r²SCAN gives HfPt₄Al₃ [R3̄m, no. 166] a mean Bader atomic volume of hafnium of 13.2 Å³, a mean Bader atomic volume of platinum of 24.1 Å³ and a mean Bader atomic volume of aluminum of 5.1 Å³.
HSE predicts that Sc5MoN6 [C2/m] has a theoretical Eg of 0.2 eV.
r²SCAN gives HfTiMoNi [F4̄3m, no. 216] an atomic volume of 16 Å³/atom.
r²SCAN gives CaAu₂Ga₅ [C2/m, no. 12] a bandwidth of hyperbolic dispersion of 0.00 eV and a mean imaginary part of the interband dielectric function from 800 to 2500 nm of 45.
r2SCAN+rVV10 gives C₁₃H₁₃BrN₂O₂ [P2₁, no. 4] an enthalpy of formation of -0.1 eV/atom.
r2SCAN+rVV10 gives ordered Rb₀.₅K₀.₅Se [P6̄2m, no. 189] a DOS effective mass md* of the conduction band of 0.93 m_0, a Nc at 300 K of 2.3e+19 per cm³, an energy of the next conduction band above the lowest one of 0.15 eV, a hole effective mass mh* of 2.0 m_0, a hole density-of-states effective mass of 3.9 m_0 and an effective valence band density of states (300 K) of 1.9e+20 per cm³.
r²SCAN gives RbNaRuO₃ [C2/c, no. 15] a me* (⊥ ab) of 1.6 m_0 and an electron effective mass along the a axis of 8.8 m_0.
HSE predicts that Fe₃GaAs [P6̄m2, no. 187] has a theoretical Eg of 0.0 eV.
r2SCAN shifted to the HSE06 gap gives infinite-layer CaCuO₂ a theoretical absorption onset energy minus bandgap of 0.84 eV, a photon energy hν at the 10 per micron onset of direct absorption of 3.24 eV, a direct absorption coefficient at 589 nm of 0.00 per μm and an ideal solar cell efficiency η (thickness L = 0.5 μm, direct absorption) of 1.9 %.
r²SCAN predicts that Ca₃Fe₂O₅Cl₂ [I4/mmm, no. 139] has an avg. spin mag. moment per Fe (own + induced) of 4.58 Bohr magnetons.
r²SCAN gives Sm2MnGa6 [Fm-3m] a Mn site magnetic moment without 4f moments of 3.08 Bohr magnetons and a Ga site magnetic moment without 4f moments of -0.04 Bohr magnetons.
r²SCAN gives Sc₂Pd₂Ge [C2/c, no. 15] an intensity reflection coefficient at 450 nm of 43 %, an intensity reflection coefficient at 550 nm of 49 %, an intensity reflection coefficient at 633 nm of 55 % and an intensity reflection coefficient at 650 nm of 56 %.
r²SCAN predicts that Ca2BiPtO6 [P21/c] has an occupation n_2p per O atom of 5.1 and an O 2p-band center vs. EF (occupied states) of -3.37 eV.
r²SCAN gives ruthenium-99 Mössbauer spectra of Sc₂Ru₃Ir [P6₃/mmc, no. 194] a chemical isomer shift of Ru relative to ruthenium metal of 0.19 mm/s, a quadrupole coupling eQV_zz at the Ru site of 0.16 mm/s, an EFG tensor eigenvalue Vzz for Ru of 2.00 ×10²¹ V/m² and an electric field gradient asymmetry η at the ruthenium nucleus of 0.13.
r²SCAN gives LiGa₂SbO₆ [C2/c, no. 15] a conduction-band effective mass of 0.34 m_0.
r2SCAN+U predicts that Li₂Fe₃(P₂O₇)₂ [P2₁/c, no. 14] has an EFG tensor eigenvalue Vzz for Li of 0.24 ×10²¹ V/m², an electric field gradient asymmetry η at the lithium nucleus of 0.66, a magnitude of the Li quadrupole coupling constant of 0.232 MHz and a Li NQR frequency ν_NQR (highest line) of 0.124 MHz.
r2SCAN+rVV10 gives BaRhBiSb [Cmcm, no. 63] (remark: metallic, and in good metals electrons carry most of the heat) a B/G of 2.28, a longitudinal wave velocity of 3.52 km s⁻¹, a shear sound velocity of 1.85 km s⁻¹, a vm of 2.07 km s⁻¹, a characteristic Debye temperature Θ of 203 K and a minimum lattice contribution to the thermal conductivity of 0.43 W/(m·K).
r²SCAN gives NbNi₄In [Cmcm, no. 63] an EFG tensor eigenvalue Vzz for Nb of -5.89 ×10²¹ V/m², an electric field gradient asymmetry η at the niobium nucleus of 0.86, a magnitude of the Nb quadrupole coupling constant of 45.5 MHz, a Nb NQR frequency ν_NQR (highest line) of 7.11 MHz, an EFG tensor eigenvalue Vzz for In of -15.5 ×10²¹ V/m² and an electric field gradient asymmetry η at the indium nucleus of 0.14.
r²SCAN gives Ag₆Al [C2/m, no. 12] an EFG tensor eigenvalue Vzz for Al of 0.43 ×10²¹ V/m², an electric field gradient asymmetry η at the aluminum nucleus of 0.62, a magnitude of the Al quadrupole coupling constant of 1.53 MHz and an Al NQR frequency ν_NQR (highest line) of 0.430 MHz.
r²SCAN predicts that Sc₃Cu₂Ga [P4/mmm, no. 123] has an enthalpy of formation of -0.4 eV/atom.
r2SCAN+rVV10 predicts that CuHg₂GaTe₄ [I4̄2m, no. 121] has an average partial charge on copper by Bader partitioning of 0.23 e, an average partial charge on mercury by Bader partitioning of 0.14 e, an average partial charge on gallium by Bader partitioning of 0.70 e and an average partial charge on tellurium by Bader partitioning of -0.30 e.
r²SCAN gives MgIrAs [P6̄2m, no. 189] an Ir-5d N(EF) per eV per Ir atom of 0.32, an As-4s N(EF) per eV per As atom of 0.030 and an As-4p N(EF) per eV per As atom of 0.22.
r2SCAN+rVV10 gives K2SCl6 [Fm-3m] a distance to the convex hull of 0.0 meV per atom, a cohesive energy of 2.67 eV/atom and a density ρ of 2.41 g/cm³.
r²SCAN predicts that Y3Ir7B2 [R-3m] has a DOS(EF) (with SOC) of 0.81 per eV per atom and an atomisation energy per atom including spin-orbit effects of 6.58 eV/atom.
r²SCAN predicts that Ti₃FePt₁₂ [P4/mmm, no. 123] has an atomic volume of 15 Å³/atom.
r²SCAN gives BaTaS₃ [P6₃/mmc, no. 194] an EFG tensor eigenvalue Vzz for Ba of 1.75 ×10²¹ V/m², an electric field gradient asymmetry η at the barium nucleus of 0.00, a magnitude of the Ba quadrupole coupling constant of 9.98 MHz, a Ba NQR frequency ν_NQR (highest line) of 4.99 MHz, an EFG tensor eigenvalue Vzz for Ta of -30.9 ×10²¹ V/m² and an electric field gradient asymmetry η at the tantalum nucleus of 0.00.
r²SCAN predicts that LiSrTa₂O₆F [Imma, no. 74] has a shortest Ta–O distance of 1.97 Å, a shortest Li–F distance of 2.11 Å and a shortest Sr–F distance of 2.43 Å.
r²SCAN predicts that Mg₁₄HfZn [Amm2, no. 38] has a shortest Mg–Zn distance of 2.98 Å, a nearest-neighbour Mg–Mg distance of 3.02 Å and a shortest Mg–Hf distance of 3.05 Å.
r²SCAN predicts that NaAmS₂ [R3̄m, no. 166] has a σ_abs/V for a small spherical nanoparticle in water at λ = 400–700 nm of 8.6 μm²/μm³ and a σ_abs/V for a small spherical nanoparticle in water at λ = 700–1350 nm of 3.6 μm²/μm³.
r²SCAN gives the 119Sn Mössbauer spectrum of CoSn8 [P-62m] a ⟨δ⟩ relative to CaSnO₃ or SnO₂ of 2.68 mm/s.
r2SCAN+rVV10 gives C₆H₆ [Pbca, no. 61] a distance to the convex hull of 139 meV per atom, a cohesive energy of 5.04 eV/atom and a density ρ of 1.17 g/cm³.
r2SCAN+U predicts that Ra₂YUO₆ [I4/m, no. 87] has a me* (∥ ab) of 4.5 m_0 and a conduction-band effective mass along c of 3.8 m_0.